DFT results

1. amorphous Zn2SiO4, reaction Si-O + H2O → Si-OH + H-O of one molecule with one Si-O bond, mean over 3 typical bonds: PBE0-D3(BJ) on r²SCAN+rVV10 geometries (remark: barely checked against measurements; a learned potential made the glass; probably about 0.2 eV too low, to judge by coupled cluster on molecules; the search is unsure in glasses with a metal; at some sites the attacked bond doesn't fully break; at some sites it includes a lasting rearrangement of the glass) transition-state energy (relative to the free gas and the empty glass) 1.32 eV
2. aqueous conversion of [Ce(C2O4)(H2O)6]²⁺ (square antiprismatic, singlet, ligand bound by 2 carboxyl O) to [Ce(C2HO4)(OH)(H2O)6]²⁺ (dodecahedral, singlet, ligand bound by 1 carboxyl O, protonated at carboxyl O), balanced by liquid water; ligand, in any protonation state: oxalate: ωB97M-V/SMD//B3LYP-D4 with 12 explicit outer waters and a learned potential's vibrations (remark: not checked against measurements; unsure by about 10 kJ/mol) standard Gibbs energy change at 25 °C 41.0 kJ/mol
3. amorphous Si3N4 with NH2 and NH surface densities of 4.3 and 4.3 nm⁻², respectively, C atom (bonded to 3 H and N; C-N 1.45 Å; one of 7 alike) of intact adsorbed Zr(NMe2)4, coverage 0.86 per nm²: HSE06 ΔSCF on r²SCAN+rVV10 geometries (remark: not checked against measurements; one small patch, and a learned potential made the glass; the surface is metastable, as it has a lower form; partly dissociated, with a bond stretched by over 18%; a bond of the surface opens) core-level C 1s binding-energy shift (relative to C bonded to 3 H and N in gaseous Zr(NMe2)4) -0.68 eV
4. clean NiAl(110) slab, surface Ni atom (bonded to H, 6 Al and 4 Ni, and to Si of the adsorbate; level with the adsorbate-free surface's top heavy atom; one of 2 alike) beside reacted trisilylamine (split into H7NSi3 (on Al and Ni) and 2 × H (on Ni)), coverage 1.08 per nm²: r²SCAN+rVV10 (remark: other products may be lower) bond length Ni-H 1.60 Å, shortest bond length Ni-Al 2.46 Å, longest bond length Ni-Al 2.57 Å, shortest bond length Ni-Ni 2.80 Å, longest bond length Ni-Ni 2.93 Å, bond length Ni-Si (to the adsorbate) 2.38 Å
5. gaseous WHF2⁻, triplet, anion of: difluorohydridotungsten: B2GP-PLYP-D3(BJ)//ωB97X-D3(BJ) (remark: the singlet is spin-contaminated, so the true gap may differ much; a ground state's spin is unsure) electronic energy of the singlet relative to the triplet 0.08 eV
6. the gas-phase dissociative electron attachment e⁻ + Mo(NMe2)2 → Mo(NMe2)⁻ + NMe2: B2GP-PLYP-D3(BJ)//ωB97X-D3(BJ) (remark: not checked against measurements; spin-contaminated) thermochemical threshold energy at 0 K 2.81 eV
7. monoclinic HfO2, fluorine–nitrogen complex (F_O–N_O), charge -1, spin 1/2, on the O site with 4 Hf at a mean 2.20 Å and the O site with 3 Hf at a mean 2.08 Å, about C1 symmetry, nucleus: Hf with 6 O at 2.07 to 2.28 Å and 1 F at 2.17 Å, with the most spin: r²SCAN on HSE06 geometries net spin on the atom (in its Voronoi cell) 0.258 electrons
8. O-vacancy center (2 adjacent O exchanged for 2 N) near the interface in model 2 of the all-amorphous SiO2-on-InGaZnO4 heterostructure, 2.3 Å into the amorphous InGaZnO4 from interface 1: HISS (remark: one site in one model; a metastable level in HSE06; the defect moves or rebonds away from this site; includes a wider rearrangement of the stack; the same calculation in HSE06 missed its lab check) transition level above valence band of amorphous InGaZnO4 (+1/0) 1.77 eV
9. clean W(110) surface versus an a-SiO2 surface with 4.1 OH groups per nm², initial uptake of bis(cyclopentadienyl)dimethylhafnium after the inhibitor acetylacetone (enol) (100 Pa; a layer with a one-molecule gap in each cell wherever it stays), precursor at 10 Pa: transition-state theory on r²SCAN+rVV10 (no better than guessing on published processes) (remark: this method missed its lab check on sticking probabilities; first steps on ideal surfaces, not a film's selectivity; one patch of a glass that a learned potential made; the slab has a lower form; this approach missed its lab check on selectivity; uptake on W(110) is rough) log10 of the uptake rate on W(110) over that on SiO2 (150 °C) 0.0
10. SiHFI⁻ + Br dissociation channel of electron attachment to an isolated SiHFBrI molecule: ωB97M-V//ωB97X-D3(BJ) (remark: not checked against measurements) thermochemical threshold energy at 0 K 1.50 eV
11. GeO2 model cluster Ge(OH)3-OGe(OH)3 at the second transition state of its germanium–oxygen bond scission by NH3 in aqueous medium, 3 further explicit waters, etchant at 1 mol/L, associative path; at this point: Ge-O forms: B3LYP-D4/C-PCM Ge-O distance (bond to the leaving group) 1.836 Å, magnitude of the imaginary frequency 70 cm-1, Ge-O distance (forming bond) 2.915 Å, angle between the forming bond and the bond to the leaving group 77 degrees
12. F_O defect in a-Ga-Zn-O (Ga/Zn = 5/1), at an O site originally bonded to Ga at 1.84 Å, Ga at 1.92 Å, Ga at 1.96 Å: DD-PBE0 (remark: a learned potential made the glass; not checked against measurements; one site in one model) transition level below conduction band (+1/-1) 0.05 eV
13. bare Cu(111) versus methylated amorphous SiO2 (a model of SiOCH), with 2.8 Si-CH3 and 1.4 OH per nm², initial uptake of TaCl5 after the inhibitor (dimethylamino)trimethylsilane (100 Pa; a layer with a one-molecule gap in each cell wherever it stays, which leaves SiOCH with none), precursor at 10 Pa: transition-state theory on rev-vdW-DF2//r²SCAN+rVV10 (no better than guessing on published processes) (remark: this method missed its lab check on sticking probabilities; first steps on ideal surfaces, not a film's selectivity; one patch of a glass that a learned potential made; the limits are for a further step that takes 1 s or no time; the slab may have a lower form; this approach missed its lab check on selectivity) lower limit of log10 of the uptake rate on Cu(111) over that on SiOCH (250 °C) -2.8, lower limit of log10 of the uptake rate on Cu(111) over that on SiOCH (400 °C) -4.8, lower limit of log10 of the uptake rate on Cu(111) over that on SiOCH (550 °C) -6.1, upper limit of log10 of the uptake rate on Cu(111) over that on SiOCH (250 °C) 2.3, upper limit of log10 of the uptake rate on Cu(111) over that on SiOCH (400 °C) 2.7, upper limit of log10 of the uptake rate on Cu(111) over that on SiOCH (550 °C) 2.8
14. OH-terminated amorphous Al2O3 (7.2 OH nm⁻²), reaction O-H* + MoCl5 → O-MoCl4* + HCl at a full inhibitor layer of ethanethiol (bound by EtSH + OH* → C2H5S* + H2O; 4.5 per nm²), less one molecule per cell,, 1.11 nm² cell, gas at 10 Pa: transition-state theory on rev-vdW-DF2//r²SCAN+rVV10 (remark: not checked against measurements; one patch of a glass that a learned potential made; the slab has a lower form; with estimated vibrations) Arrhenius activation energy of the reaction from the adsorbed state (400 °C) 0.76 eV, log10 of the rate constant of the reaction from the adsorbed state in s⁻¹ (400 °C) 7.5, log10 of the reverse rate constant in s⁻¹ (400 °C) 9.1, log10 of the reaction probability per collision (400 °C) -1.6
15. 2H-MoSe2, phosphorus-on-molybdenum substitution: HSE06 (remark: a charge may not be stable; this method missed its lab check) transition level above valence band (+1/0) 0.00 eV, transition level below conduction band (+1/0) 1.41 eV, transition level above valence band (0/-1) 0.46 eV, transition level below conduction band (0/-1) 0.95 eV
16. amorphous In2O3, In atom (neighbours O at 2.10, 2.14, 2.22, 2.25, 2.29 and 2.30 Å; nearest metal In at 3.25 Å), defect-free, quenched sample 3: HSE06 ΔSCF on r²SCAN geometries (remark: not checked against measurements; a learned potential made the glass) core-level In 3d binding-energy shift (relative to its element's mean in the defect-free film) 0.24 eV
17. aqueous conversion of [Ru(C7H3NO4)(H2O)3]⁺ (distorted octahedral, doublet, ligand bound by 2 carboxyl O and 1 ring N) to [Ru(C7H3NO4)(H2O)4]⁺ (octahedral, doublet, ligand bound by 1 carboxyl O and 1 ring N), balanced by liquid water; ligand, in any protonation state: dipicolinate: ωB97M-V/SMD//B3LYP-D4 with no outer waters (remark: not checked against measurements) standard Gibbs energy change at 25 °C 28.1 kJ/mol
18. W_Ga-H complex near the a-Al2O3/a-InGaZnO4 interface, 0.5 Å into the amorphous InGaZnO4 from interface 1: HSE06 (remark: one site in one model; includes a wider rearrangement of the stack; the passivant doesn't stay bonded at the defect; not checked against measurements) passivation reaction energy (negative if exothermic) exchanging atoms with H2 molecules (Fermi level at mid-gap of amorphous InGaZnO4) -1.03 eV
19. O-site F dopant in amorphous InGaZnO (In/Ga/Zn = 3/1/1), at an O site originally bonded to Zn at 1.91 Å, In at 2.02 Å, In at 2.03 Å: HSE06 (relaxed in HSE06) (remark: a learned potential made the glass; not checked against measurements; one site in one model) reaction energy of filling the O vacancy (negative if favourable) (from ½F2, charge 0 when empty and +1 when filled, Fermi level at the conduction band minimum) -3.72 eV
20. O2 adsorption on TiN(111) carrying a complete O overlayer in the positions of the next N plane, coverage 1.08 per nm², intact: vdW-DF2 (remark: not checked against measurements; an idealized termination; at best metastable, as a reacted form is lower in r2SCAN+rVV10; a bond of the surface opens) adsorption energy (negative if bound) -3.04 eV
21. amorphous InGaZnO4, Ga atom (bonded to 4 O; 2.25 Å from the defect) at an O vacancy (charge 0; the missing O was bonded to 1 In, 2 Ga and 1 Zn; nearest metals In at 1.6 Å, Zn at 2.0 Å, Ga at 2.3 Å, Ga at 2.5 Å and Ga at 2.8 Å): r²SCAN (remark: not checked against measurements; a learned potential made the glass; with the core hole its sign may differ) initial-state Ga 1s binding-energy shift (relative to its element's mean in the defect-free film) 0.41 eV, initial-state Ga 1s binding-energy shift (relative to the same atom without the defect) 0.27 eV
22. the reaction CH3C(CH3)NC(CH3)NC(CH2)CH2* + O* → CH3C(CH2)NC(CH3)NC(CH2)CH2* + OH* on Cu(111): RPBE//rev-vdW-DF2 activation barrier from the separately adsorbed reactants 0.55 eV
23. H-Ge(110) surface with each top Ge atom singly terminated, etch step (*Ge)(*GeH)2GeH + HF(g) → (*Ge)(*GeH)2GeF + H2(g) (HF replacing H), 1.36 nm² cell: HSE06-D3(BJ)//r²SCAN+rVV10 with a CCSD(T) cluster correction (remark: not checked against measurements) adsorption energy before reaction (negative if bound) -0.09 eV, reaction energy (from the separated reactants to the separated products) -0.25 eV, reaction energy (from the separated reactants to the adsorbed products, before desorption) -0.30 eV, desorption energy of the gaseous product 0.05 eV
24. methyl-terminated amorphous SiO2 with residual OH (2.8 Si-CH3 and 1.4 OH per nm²), a model of SiOCH, reaction O-H* + MoO2Cl2 → O-MoO2Cl* + HCl at a full inhibitor layer of acetic acid (bound by AcOH + OH* → C2H3O2* + H2O; 0.7 per nm²), 1.45 nm² cell, gas at 10 Pa: transition-state theory on ωB97M-V//r²SCAN+rVV10 (remark: not checked against measurements; one patch of a glass that a learned potential made; the slab may have a lower form; with estimated vibrations) Arrhenius activation energy of the reaction from the adsorbed state (400 °C) 1.19 eV, log10 of the rate constant of the reaction from the adsorbed state in s⁻¹ (400 °C) 3.7, log10 of the reverse rate constant in s⁻¹ (400 °C) 7.8, log10 of the reaction probability per collision (400 °C) -9.4